Simulation summary

| compound | symmetry | system | method | remark | result |
|---|---|---|---|---|---|
| hydroxylated α-quartz SiO₂(0001) (9.7 geminal silanols/nm²) | - | ordered monolayer of the aminosilane C10H17NSi (O-H* + R-SiMe2(NMe2) → O-SiMe2R* + HNMe2, R = phenyl), coverage 1.95 molecules nm⁻², 2 per surface cell | rev-vdW-DF2 | this kind of calculation missed its lab check; such tilts were far too large | avg. tail tilt vs. surface normal 59.5 deg |
| polar-face SiO₂/4H-SiC structure with one Si atom near the interface replaced by C | - | SiO₂ on Si-face 4H-SiC(0001), interface 1, 3.2 Å deep in the 4H-SiC, site with 4 C neighbours | TASK | one site in one model; the same calculation in HSE06 missed its lab check | 0/-1 CTL referenced to the 4H-SiC VBM 2.87 eV |
| reaction Mo((CH3)3CN)(N(CH3)2)* → Mo((CH3)3CN)* + N(CH3)2* on Si-terminated hexagonal MoSi2(10-11) | - | - | optB88-vdW//rev-vdW-DF2 | the same calculation in rev-vdW-DF2 missed its lab check; the surface itself rearranges; no saddle, and the path may rise further | E_a along the proposed path (from the adsorbed reactant) 0.51 eV |
| amorphous HfO2 with 6.7 OH per nm² | - | O atom (in ClMoO2; bonded to Mo) of the adsorbed product of the step O-H* + MoO2Cl2 → O-MoO2Cl* + HCl, coverage 0.84 per nm² | r²SCAN ΔSCF on r²SCAN+rVV10 geometries | not checked against measurements; one small patch, and a learned potential made the glass; the product may have lower forms | chemical shift ΔE_b of the oxygen 1s binding energy relative to oxygen bonded to molybdenum in MoO₂Cl₂ vapour -3.05 eV; initial-state O 1s chemical shift referenced to Mo-bonded O in the free MoO₂Cl₂ molecule -1.76 eV; O 1s BE shift due to final-state effects, referenced to O bound to Mo in MoO₂Cl₂ vapor -1.29 eV |
| O vacancy that has trapped two H in amorphous Ga–Zn oxide of composition Ga:Zn = 1:2 | - | site average | HSE | a learned potential made the glass; not checked against measurements | ΔE_fill per H from H₂ gas, empty vacancy q = 0, filled vacancy q = 0, E_F at CBM (negative = energetically favourable) 0.01 eV; ΔE_fill per H from H₂ gas, empty vacancy q = +2, filled vacancy q = 0, E_F at CBM (negative = energetically favourable) -0.44 eV |
| 8-formula-unit anatase TiO₂ supercell with 1 C substituted for Ti | - | stress-free, space group P1, the ideal anatase cell's axes a ≤ b, single domain at 0 K and fixed strain | LDA | the same calculation in r2SCAN+rVV10 missed its lab check; the cell is polar, so this may be a frozen ferroelectric's response | mean static dielectric constant ε_0 31.3; ε_s along a 34.5; zero-frequency dielectric constant for E ∥ b 37.9; static permittivity parallel to the c axis 21.4 |
| the gas-phase dissociation WO2F → WO2 + F | - | - | CCSD(T)//ωB97X-D3(BJ) | not checked against measurements; some of this molecule's thresholds have a large triples correction | dissociation energy at 0 K 6.15 eV |
| molybdenum | Im3̄m | exchange of a solute Cu atom with a neighboring Mo vacancy, 2.73 Å hop along (0.5, 0.5, 0.5) in fractional coordinates | r²SCAN + a wind-force scattering model | this method missed its lab check; its sign is often wrong in transition metals | K (= Z*_w·ρ, j ∥ jump direction, negative along the electron flow) -46 micro-ohm cm |
| adsorbed cyclo[CCCHCHCH] on the Ru/Si-terminated CsCl-type RuSi(110) surface | - | - | rev-vdW-DF2 | - | nearest-neighbour C_ads–Si_surf distance 1.91 Å; nearest-neighbour C_ads–Ru_surf distance 2.25 Å; maximum C-C bond length within the adsorbate 1.50 Å; carbon–hydrogen bond length in the adsorbate 1.09 Å |
| aqueous cleavage of the P-O bond of [PH(O)2-OCH2CH3]⁻ by OH⁻ | - | microsolvated by 3 extra waters, 1 mol/L etchant, associative route | LC-ωPBE-D3(BJ)/SMD//B3LYP-D4 | this method missed its lab check; in ωB97M-V/SMD it lies below a neighboring minimum, so is no barrier from that side; continuum solvation is poor at so high a charge | relative Gibbs energy of TS1 (P-O formation, 25 °C, separated reactants taken as zero) 122.5 kJ/mol; Gibbs free energy ΔG at 25 °C of the second transition state, in which the P–O bond breaks and H is transferred, referenced to infinitely separated reactants 121.8 kJ/mol |
| glassy Al₃O₃N | - | reaction Al-N + H2O → Al-OH + H-N of one molecule with one Al-N bond, local geometry of one 1.87 Å bond selected for an energetically low transition state: target Al linked to 3 O and 1 N, outgoing N to 4 Al with back bonds at 87°, 116° and 129° to the reacting bond | r²SCAN+rVV10 | a learned potential made the glass; other bonds change too | zero-point correction ΔE_ZPE for the intact molecule adjacent to the bond before reaction (vs. isolated molecule and pristine glass) 0.12 eV |
| wurtzite AlN | P63mc | interstitial Si, charge +4 | HSE | rough, as an atom is too loosely held to be harmonic | spring constant for stretching between silicon and the closest nitrogen atom 23.6 eV/Å²; Si–N stretching force constant for the 2nd to 3rd nearest N atoms 11.1 eV/Å²; bond-stretching force constant k between Si and its 4th closest N atom 5.0 eV/Å²; spring constant for stretching between silicon and the closest aluminum atom 11.6 eV/Å² |
| the reaction Zn(C2H5)2F* → Zn(C2H5)2* + F* on Ir(111) | - | - | harmonic transition-state theory on rev-vdW-DF2 | this method missed its lab check on barriers; only an estimate, as no saddle converged; a reactant or product has no intact minimum | log10 of the reverse rate constant in s⁻¹ at 300 °C, per site at unit coverages 8.0 |
| aqueous [MnCl(H₂O)₅]⁺ ion | - | geometry: octahedral, multiplicity: 6 | ωB97M-V/SMD//B3LYP-D4 with no outer waters | - | Mn–Cl Wiberg bond index 0.31; min. Mn–O(aqua) Wiberg bond order (WBO) 0.13; highest WBI among the Mn–H2O bonds 0.14 |
| β-Si₃N₄(0001) surface with 6.0 OH groups and 6.0 NH groups per nm² | - | etch step (*N)2(*NH)Si(OH) + H2O(g) → (*N)(*NH)Si(OH)2 + *NH (H2O breaking the Si-N back bond (to *N)), in-plane cell area of 1.50 nm² | transition-state theory on rev-vdW-DF2//r²SCAN+rVV10 | r2SCAN+rVV10 missed its lab check on barriers; the surface is metastable, as it has a lower form | log10 of the reaction rate per free site in s⁻¹ from the gas phase at 1 Torr and 25 °C -20.8; log10 of the reaction rate per free site in s⁻¹ from the gas phase at 1 Torr and 250 °C -11.2; log10 of the reaction rate per free site in s⁻¹ from the gas phase at 1 Torr and 600 °C -6.0; log10 k (k in s⁻¹, reaction from the adsorbed state, 25 °C) -18.9; log10 k (k in s⁻¹, reaction from the adsorbed state, 250 °C) -5.6; log10 k (k in s⁻¹, reaction from the adsorbed state, 600 °C) 1.5 |
| a-InGaZnO₄ cooled at a rate of 3 × 10¹² K/s | - | O atom (bonded to 1 In and 2 Ga; 3.93 Å from the defect) at interstitial H (charge +1; as a hydroxyl; nearest metals Ga at 2.3 Å, In at 2.5 Å, In at 2.8 Å, In at 3.1 Å and Zn at 3.2 Å) | r²SCAN | not checked against measurements; a learned potential made the glass; without the cell's charged background, about 0.2 eV higher per unit of positive charge; with the core hole its sign may differ | O 1s binding energy shift in the initial-state approximation, relative to the O mean in the pristine film -0.47 eV; O 1s BE shift (initial state only, same atom, defective minus pristine) 0.11 eV |
| amorphous In-Ga-Zn oxide (In:Ga:Zn = 10:1:1) | - | O atom (neighbours Zn at 1.94 Å (which has 4 O), In at 2.15 Å (4 O), In at 2.21 Å (5 O), In at 2.30 Å (5 O); 2.46 Å from the defect) at an O vacancy holding two H (charge 0; as two H on metals; the missing O was bonded to 3 In; nearest metals In at 1.7 Å, In at 2.3 Å, In at 2.3 Å, In at 3.1 Å and In at 3.6 Å) | r²SCAN | such values missed their lab check; a learned potential made the glass | nuclear quadrupole coupling constant C_Q of ¹⁷O 2.01 MHz; η_Q 0.79 |
| Ag(111) (clean surface) | - | ordered monolayer of the carboxylic acid C13H26O2 (R-COOH → RCOO* + ½ H2, R = dodecyl) | BEEF-vdW on rev-vdW-DF2 geometries | this kind of calculation missed its lab check | optimal packing density among 3.97, 4.63 and 5.56 (lowest energy per molecule) 3.97 molecules/nm² |
| gas-phase dissociative electron attachment e⁻ + GaCl2(dmp) → GaCl(dmp) + Cl⁻ | - | dmp: 3-dimethylaminopropyl | PBE0-D3(BJ)//ωB97X-D3(BJ) | not checked against measurements | minimum energy thermochemically required for the reaction at 0 K 1.10 eV |
| gas-phase dissociation PHEt → PEt + H | - | - | r²SCAN-D4//ωB97X-D3(BJ) | not checked against measurements | dissociation energy at 0 K 3.17 eV |
| HfF₄⁻ + H₂O dissociation channel of gas-phase HfF₄(OH₂)⁻ (a loose complex of fragments) | - | - | ωB97M-V//ωB97X-D3(BJ) | not checked against measurements | dissociation energy at 0 K 0.46 eV |
| a-GaZnO (Ga:Zn = 1:5) | - | Zn atom (neighbours O at 1.92, 1.98, 2.01, 2.22 and 2.41 Å; nearest metal Ga at 2.93 Å; 2.65 Å from the defect) at interstitial H (charge 0; as H on metal; nearest metals Zn at 1.8 Å, Zn at 1.8 Å, Zn at 2.7 Å, Zn at 2.9 Å and Zn at 2.9 Å) | LAK on r²SCAN geometries | a learned potential made the glass; this form is never the stable one in HSE06 | s-like net spin within the atom's PAW radius -0.002 electrons; p-projected spin density integrated over the atomic PAW sphere -0.003 electrons; d spin density integrated over the atom's PAW sphere 0.000 electrons |
| amorphous oxide with a metal composition of In:Ga:Zn = 1:3:2 | - | Zn atom (bonded to 4 O at 1.90 to 2.04 Å), defect-free, melt-quenched sample 7 | r²SCAN | such values missed their lab check; a learned potential made the glass | nuclear quadrupole coupling constant C_Q of ⁶⁷Zn 23.6 MHz; η_Q 0.66 |
| ScPt₂In | Fm3̄m | crystal structure from r2SCAN | HSE | the lattice has imaginary phonons at 295 K in one or more functionals | ρλ at constant λ 10.0 ×10⁻¹⁶ Ω m² |
| an N dangling bond (backed by two Si) near the interface of Si3N4 on Si(111) | - | 0.8 Å into the amorphous Si3N4 from interface 1, Fermi level at the VBM of Si, against H2 molecules | r²SCAN | one site in one model; a nearby site is lower; a lower state of another sort isn't counted; not checked against measurements | E^f (q = +1), H-passivated site as reference 3.29 eV |
| gaseous ZrCl3(Me-amd)⁻ | - | doublet, anion of: trichloro(N,N'-dimethylacetamidinato)zirconium | ωB97X-D3(BJ) | - | stockholder (Hirshfeld) charge on Zr 0.41 e; lowest Cl Hirshfeld atomic charge -0.38 e; most positive stockholder (Hirshfeld) charge of any Cl atom -0.34 e; Hirshfeld charge on the N,N'-dimethylacetamidinato ligand -0.30 e; Hirshfeld N_α − N_β for the Zr atom 0.75; lowest Hirshfeld spin population among the chlorine atoms 0.03 |
| Si–O bond cleavage in Si(OH)₃-OSiH₃ (a cluster model of SiO₂) by OH⁻ in aqueous solution | - | 1 further explicit water, etchant at 1 mol/L, associative path | PBE0-D3(BJ)/SMD//B3LYP-D4 | this method missed its lab check; with so few waters the separated reactants lie too high, so the etchant seems too reactive | Gibbs free energy barrier at 25 °C (largest rise from the reactants or any preceding minimum) 53.8 kJ/mol; log10 of the pseudo-first-order Eyring rate constant per bond in s⁻¹ at 25 °C and 1 mol/L etchant 3.4 |
| amorphous In2O3 | - | O atom (bonded to 4 In; 3.36 Å from the defect) at interstitial H (charge +1; as a hydroxyl; nearest metals In at 2.5 Å, In at 2.6 Å, In at 2.7 Å, In at 2.8 Å and In at 3.0 Å) | LAK on r²SCAN geometries | such values missed their lab check; a learned potential made the glass | nuclear quadrupole coupling constant C_Q of ¹⁷O -3.37 MHz |
| aqueous half-reaction [Ru(C3H4N2)(H2O)5]³⁺ + e⁻ ⇌ [Ru(C3H4N2)(H2O)5]²⁺ | - | ligand, in any protonation state: imidazole | ωB97M-V/SMD//B3LYP-D4 with no outer waters and a literature proton hydration energy | this method missed its lab check; the method's mean absolute error on like measurements is 0.49 V | E⁰ vs. standard hydrogen electrode 0.97 V |
| bare TiN(100) surface | - | reaction MoOCl4 → MoOCl3* + Cl* at a full inhibitor layer of pyridine (bound by pyridine → C5H4N* + ½ H2; 4.5 per nm²), supercell area of 1.78 nm² | rev-vdW-DF2//r²SCAN+rVV10 | not checked against measurements; a product has no bond to the surface, and might desorb; its electronic state is in doubt | ΔE, separated reactants → adsorbed products -2.00 eV |
| gas-phase reaction CH3CH(CH3)NHCCH → CH3CHNHCCH + CH3 | - | - | RPBE//PBE0-D3(BJ) | not checked against measurements | ΔH_r(T = 298 K) 297.3 kJ/mol |
| non-crystalline Ga₂O₃ | - | O atom (neighbours Ga at 1.85 Å (which has 3 O), Ga at 1.87 Å (5 O), Ga at 1.95 Å (5 O); 3.43 Å from the defect) at an O vacancy holding one H (charge 0; as H on metal; the missing O was bonded to 3 Ga; nearest metals Ga at 1.8 Å, Ga at 2.2 Å, Ga at 2.2 Å, Ga at 3.0 Å and Ga at 3.2 Å) | HSE06 on r²SCAN geometries | not checked against measurements; a learned potential made the glass; this form is never the stable one in HSE06 | isotropic hyperfine interaction constant of the ¹⁷O nucleus -47.7 MHz; smallest-magnitude principal value of the ¹⁷O hyperfine tensor -40.1 MHz; ¹⁷O hyperfine coupling A_yy (intermediate-magnitude principal value) -40.5 MHz; ¹⁷O hyperfine coupling A_zz (largest-magnitude principal value) -62.4 MHz |